DFT results

Within r2SCAN, ZrMo2Ga4 [I4/mmm] is found to have an atomic volume of 16.1 Å^3/atom. Within PBEsol, a neutral missing H atom (site 1 of 2) in H$_{3}$CuZnO$_{3}$Cl [P2$_{1}$/m, monoclinic] (36-atom cell, from the pure elements) is found to have a defect formation energy of 1.70 eV. La$_{2}$ReO$_{5}$ [I4/m, tetragonal] was studied in PBEsol, where its lattice parameter a equals 8.883 Å, its c-axis length equals 5.983 Å, its ρ equals 7.653 g/cc, its average nearest-neighbor distance equals 2.099 Å and its smallest interatomic separation equals 1.921 Å. Mg2Zn6S7Se [Cm] was studied in r2SCAN+SOC, where its theoretical largest gap near E$_{F}$ equals 2.559 eV and its theoretical gap between the highest occupied and lowest unoccupied levels equals 2.559 eV. Within HSE06, neutral Pd on the Ru site in RuPt$_{4}$Pd [P4/mmm, tetragonal] (54-atom cell) is found to have a density of states within about 0.4 eV of the Fermi energy of 0.956 states/eV per atom. Substitutional Re on the Al site (4-fold site) in θ-Al$_{2}$O$_{3}$ (12.5% Re) was studied in r2SCAN, where its cell spin magnetic moment equals 2 Bohr magnetons. Within r2SCAN, substitutional Cr on the Ge site in α-GeTe (3.7% Cr) is found to have a lattice parameter a of 4.179 Å, a c-axis length of 11.11 Å, an average of the 6 shortest interatomic distances from the doping site of 2.946 Å and a per-atom volume change ΔV/V$_{0}$ of 0.073 %. Within r2SCAN, Sr$_{5}$Ca$_{2}$ [C2/m, monoclinic] is found to have a density of states within about 0.4 eV of the Fermi energy of 1.172 states/eV per atom. Within r2SCAN, Y6NiBr10 [P-1] is found to have an atomic volume of 31.5 Å^3/atom. Within r2SCAN, the (110) face of Ti$_{2}$Ni$_{3}$Si$_{4}$ [Cmce, orthorhombic] (9.4 Å film) is found to have a density of states within about 0.2 eV of the Fermi energy of 0.419 states/eV per atom. A neutral missing Co atom (16-fold site) in HfCo$_{5}$ [F-43m, cubic] (24-atom cell, Co-rich) was studied in PBEsol, where its defect formation energy equals 2.02 eV. The (100) face of ZrCuSi$_{2}$ [P4/nmm, tetragonal] (7.4 Å film) was studied in PBEsol, where its surface energy γ equals 2.13 J/m². Hf$_{5}$IrNi$_{2}$ [Fmmm, orthorhombic] was studied in vdW-DF2, where its density of states within about 0.4 eV of the Fermi energy equals 1.008 states/eV per atom. Within r2SCAN, Fe substituting for Zn (site 2 of 3) in HgZn3Se2Te2 [R3m] (1 in 12) (remark: doubtful: the run may have ended in a false, metastable or unconverged electronic or spin state) is found to have a cell spin magnetic moment of 3.97 Bohr magnetons. A sheet of H3OBr [R3m] (3 layers) was studied in r2SCAN+D3(BJ), where its average electron effective mass equals 0.47 m_0. Within r2SCAN, the (100) surface of IrBiS [Pca21] (6.1 Å film) is found to have an ionisation energy of 4.60 eV. Within PET-OMat-S (machine-learned potential), Hf$_{5}$MoSi$_{4}$ [P4/m, tetragonal] is found to have a Hill-averaged shear modulus G$_{H}$ of 106.5 GPa, a polycrystalline Young's modulus (Hill) of 260.6 GPa, a single-crystal elastic constant C11 of 314.2 GPa, a single-crystal elastic constant C12 of 87.67 GPa, a single-crystal elastic constant C13 of 97.14 GPa and a single-crystal elastic constant C33 of 234.3 GPa. Within PBEsol, the (110) face of Fe$_{4}$Ge [I4/m, tetragonal] (13.1 Å film) is found to have an average nearest-neighbor distance of 2.410 Å, a geometric slab thickness excluding atomic radii of 12.15 Å and a smallest interatomic separation of 2.341 Å. Within HLE17, HfZr$_{2}$N [R-3m, rhombohedral] is found to have a density of states within about 0.2 eV of the Fermi energy of 1.085 states/eV per atom and a mean Fermi speed of 2.723 10⁵ m/s. Within HSE06, a neutral missing W atom in Rb$_{2}$WClBr$_{5}$ [I4mm, tetragonal] (36-atom cell, from the pure elements) (remark: doubtful: it includes the strain energy of another functional's geometry) is found to have a defect formation energy of 2.42 eV. Within r2SCAN, CsHgFCl$_{2}$ [P2$_{1}$/m, monoclinic] (remark: doubtful) is found to have a m$_{h}$* (harmonic average over directions) of 3.298 m_0. Within r2SCAN+rVV10, substitutional Ti on the vanadium site in CaV$_{2}$O$_{4}$ [Cmcm, orthorhombic] (1 in 12) is found to have a substitution energy E$_{sub}$ of -1.73 eV. Within r2SCAN+D3(BJ), substitutional vanadium on the Hf site in Hf$_{2}$ZrTiSe$_{8}$ [C2/m, monoclinic] (1 in 8) (remark: doubtful: the moment doesn't fit the electron count, so bands are partly filled on this k-mesh) is found to have a cell spin magnetic moment of 1.75 Bohr magnetons and a largest atomic spin magnetic moment of 1.720 Bohr magnetons. Within HSE06+D3, a sheet of ScTaS4 [P2/m] (3 layers) is found to have an average nearest-neighbor distance of 2.450 Å, a z$_{max}$ − z$_{min}$ of the atomic positions of 14.76 Å and an average layer-to-layer distance of 5.945 Å. Pd substituting for Ni in MoRu2Ni [P4/mmm] (1 in 8) was studied in r2SCAN, where its density of states within about 0.4 eV of the Fermi energy equals 0.764 states/eV per atom. Within HSE06, Cd substituting for Bi in LaCu2BiO2Se2 [P4mm] (1 in 4) is found to have a theoretical largest gap near E$_{F}$ of 1.573 eV and a theoretical gap between the highest occupied and lowest unoccupied levels of 0.000 eV. TiNb2Si3Ge3 [C2] was studied in r2SCAN, where its density of states within about 0.4 eV of the Fermi energy equals 0.283 states/eV per atom, its Hill-averaged shear modulus G$_{H}$ equals 129.4 GPa, its polycrystalline Young's modulus (Hill) equals 305.0 GPa, its mixing energy relative to TiNb$_{2}$Ge$_{6}$ and TiNb$_{2}$Si$_{6}$ in the C222 structure equals 23.69 meV/atom, its ν$_{VRH}$ equals 0.179 and its v$_{L}$ (polycrystal) equals 7.128 km s⁻¹. Within PBEsol, the (110) face of HfIr$_{2}$Zn [Fm-3m, cubic] (8.8 Å film) is found to have a surface energy γ of 2.25 J/m². A neutral missing Ru atom (next to 6 Al and 2 Ga) in Ru$_{3}$GaAl$_{2}$ [Cmmm, orthorhombic] (24-atom cell) was studied in vdW-DF-C09, where its density of states within about 0.4 eV of the Fermi energy equals 0.759 states/eV per atom. A neutral missing O atom (site 3 of 3) in SrTiVO$_{5}$ [C2/c, monoclinic] (32-atom cell, from the pure elements) was studied in r2SCAN, where its defect formation energy equals 5.01 eV. Within vdW-DF2, a (100)-oriented slab of Zr$_{3}$Ga$_{3}$Al (about 10 Å thick (on the ordered crystal's own axes), with In for the outermost Al) is found to have a theoretical energy gap of 0.00 eV. Within r2SCAN, Cs2Pb2STe2 [C2/m] is found to have a theoretical largest gap near E$_{F}$ of 1.137 eV and a theoretical gap between the highest occupied and lowest unoccupied levels of 1.137 eV.